Simulation summary

According to DFT-HSE06, NaLiCuAs (Ama2) (remark: doubtful: it includes the strain energy of another functional's geometry) has a ΔE_mix vs. Cmcm Na2CuAs and Cmcm Li2CuAs of 37.90 meV per atom.
According to DFT-HSE06, NaLi3Cu2As2 (No. 6) (remark: doubtful: it includes the strain energy of another functional's geometry) has a ΔE_mix vs. Cmcm Na2CuAs and Cmcm Li2CuAs of 27.60 meV per atom.